First-principles data

When an O atom (bonded to 1 In, 1 Ga and 1 Zn; 2.85 Å from the defect) at an O vacancy holding two H (charge +2; as one H on metal and a hydroxyl; the missing O was bonded to 1 In, 1 Ga and 1 Zn; nearest metals In at 2.0 Å, Ga at 2.0 Å, Zn at 2.5 Å, Zn at 2.9 Å and Ga at 2.9 Å) in amorphous InGaZnO4 cooled from the melt at 3 K/ps is calculated with LAK on r2SCAN geometries (remark: such values missed their lab check; a learned potential made the glass), the oxygen-17 quadrupolar coupling C_Q is 4.82 MHz.
When the reaction APTES → Si(OEt)2(C3H8N)* + OEt* (APTES = (3-aminopropyl)triethoxysilane) on clean TiN(100) (cell footprint 1.16 nm²) is calculated with rev-vdW-DF2//r2SCAN+rVV10 (remark: not checked against measurements; the product is barely a minimum), the reaction energy to the adsorbed products, relative to the separated reactants is -1.74 eV.
We ran r2SCAN on HSE06 geometries on a B dopant on a Si site next to a P dopant on a Si site in alpha-quartz silicon dioxide (space group P3221, No. 154) (charge +1, spin 1/2, about C1 symmetry, nucleus: O with 1 B at 1.39 Å and 1 Si at 1.61 Å, 2.45 Å from the atom with the most spin) and found that its quadrupolar coupling constant χ of oxygen-17 is -5.96 MHz and its Voronoi spin population of the atom is 0.051 electrons.
We ran transition-state theory on r2SCAN+rVV10 on the reaction AsH3 → AsH2* + H* (with the H going to the surface's O) on OH-terminated amorphous HfO2 (6.7 OH nm⁻²) (surface cell area 1.19 nm², p = 10 Pa) (remark: this method missed its lab check on sticking probabilities; one patch of a glass that a learned potential made; other bonds change too) and found that its Arrhenius activation energy for reaction from the adsorbed state (250 °C) is 0.68 eV, its log10(A / s⁻¹) for the reaction from the adsorbed state at 250 °C is 11.7, its log10 of the rate constant from the adsorbed state in s⁻¹ at 250 °C is 5.2, its log10(k_rev/s⁻¹) at 250 °C is 12.7 and its log10 of the one-way (forward) rate per site in s⁻¹ at 250 °C, with no reverse reaction is -1.1.
When dissociation of adsorbed BH2OC(CH3)(CHC(CH3)(O)) into acac* and BH2* on Ru(0001) (acac: acetylacetonate) is calculated with harmonic transition-state theory on RPBE//rev-vdW-DF2, the log10 of the forward rate constant in s⁻¹ at 200 °C is 2.7, the log10 of the forward rate constant in s⁻¹ at 300 °C is 4.6, the log10 of the forward rate constant in s⁻¹ at 400 °C is 5.9, the log10(k_rev/s⁻¹) at 300 °C, per site at unit coverages is 7.7 and the log10 of the reaction probability per gas-surface collision at 300 °C is -9.5.
We ran GGA-PBEsol on wurtzite-type AlN with magnesium substituted on 8.33% and titanium on 8.33% of the cation sites ((0001) film, equibiaxial strain 0%, one SQS realization, cell contents Al40Mg4Ti4N48) (remark: not checked against measurements) and found that its longitudinal wave velocity along the c axis at constant electric displacement is 9.87 km/s.
We ran r²SCAN on ZrO2 in the P21/c phase with Si/(total cations) = 12.5% and the dopants filling adjacent cation sheets one at a time perpendicular to the polar cell's a axis (Zr28Si4O64 supercell, zero stress) (remark: not checked against measurements) and found that its energy difference from the polar Pca2_1 phase, E − E(Pca2_1) is -33.3 meV per formula unit.
When trigonal Pd2In3 (space group P-3m1, No. 164) (structure optimized with r2SCAN) is calculated with LAK + Boltzmann transport with a constant mean free path (remark: the same calculation in r2SCAN missed its lab check), the single-band carrier concentration at 295 K from the absolute value of the mean R_H is 2.53 ×10²² cm⁻³ and the carrier Hall mobility normalised to a mean free path of 1 nm at 295 K is 1.64 cm²/Vs.
When one Rh atom on free-standing monolayer 1T-ZrS2 with two S vacancies, one in each face and as close as they can be is calculated with rev-vdW-DF2 on r2SCAN+rVV10 geometries (remark: not checked against measurements; the empty opening is metastable; leaving the opening costs more), the trans-sheet penetration energy barrier measured from the as-landed position is 1.03 eV.
When a Zr dopant on a Ni site next to a vacancy on the Ni sublattice in MnP-type nickel monosilicide (space group Pnma, No. 62) (ground-state configuration along the migration path) is calculated with r²SCAN (remark: a rival form or path lies close; not checked against measurements), the relaxation volume is 7.3 Å^3.
We ran r2SCAN ΔSCF on r2SCAN+rVV10 geometries on a Cl atom (in ClMoO2; bonded to Mo) of the adsorbed product of the step MoO2Cl2 → MoO2Cl* + Cl* on La2O3(0001) (hexagonal phase, clean surface) (θ = 0.83 nm⁻²) (remark: its lab check passed, but had no case like this; the product may have lower forms; a little less sure, as it converged slowly) and found that its binding energy E_b of the chlorine 2p3/2 level with respect to the vacuum level of the surface without adsorbates (calibrated to one measured line) is 202.70 eV.
We ran rev-vdW-DF2//r2SCAN+rVV10 on initially bare α-Al2O3(0001), after replacing 5.1 O per nm² by 2 Cl each (1.37 nm² cell) (remark: a rebuilt layer, which a real surface needn't reach) and found that its change in the vacuum level from the unmodified surface, with potentials aligned deep in the slab is 3.06 eV.
When hexagonal AlN (aluminum nitride) (space group P63mc, No. 186) (wurtzite, (0001)[1-100] shear at a fixed hydrostatic pressure of 8 GPa, other stress components relaxed, stress and strain relative to the hydrostatic state) is calculated with r²SCAN, the shear stress (true) at 1.4% applied shear strain is 1.77 GPa, the shear stress (true) at 3.5% applied shear strain is 4.39 GPa, the shear stress (true) at 7% applied shear strain is 8.54 GPa, the shear stress (true) at 10.5% applied shear strain is 12.2 GPa, the shear stress (true) at 14% applied shear strain is 15.3 GPa and the shear stress (true) at 17.5% applied shear strain is 17.8 GPa.
We ran RPBE on rescaled rev-vdW-DF2 geometries on outward diffusion of O at the Cu(111) surface (2.0 O atoms/nm², from its most stable site 2.15 to 4.3 Å deep to that up to 2.15 Å deep) and found that its overall classical barrier height (ZPE excluded) is 0.75 eV.
When the band of the symmetric Hf-N stretch of N bonded to two C and Hf (mixed with the rock of CH3 bonded to N; one mode per cell) at the reacting site after the step Si-H* + Hf(NMe2)4 → Si-Hf(NMe2)3* + HNMe2 on Si0.5Ge0.5(100)-(2×1), with one H on each dimer atom (1.2 nm² cell) is calculated with rev-vdW-DF2 (remark: not checked against measurements; one random arrangement of the alloy; the product may have lower forms), the infrared intensity per cell for polarization perpendicular to the surface is 2.4 km/mol.
We ran r2SCAN+rVV10 on an Mg_Hf–V_O pair at the 180° domain wall lying in the (010) plane of the polar o-phase (Pca2₁) of Hf0.5Zr0.5O2 (tetragonal distortion in antiphase across a Pbca-like boundary, polar layers not offset, cation planes alternating along the c axis, net charge 0, pair at nonpolar parent coordinates (0, 0, 0) and (0.25, -0.25, 0.25), O site of coordination number 3, 53 Å² of boundary per pair, boundary motion with O traversing the cation plane) (remark: not checked against measurements) and found that its E_a for the wall step through the defect, easier direction is 0.912 eV, its migration barrier for the domain-wall step through the defect, harder direction is 1.003 eV, its overall migration barrier of the domain wall past the defect in the easier direction is 0.973 eV, its overall activation energy for the domain wall to cross the defect, harder direction is 1.003 eV and its intrinsic domain-wall motion barrier (no defect) for the same wall area is 0.743 eV.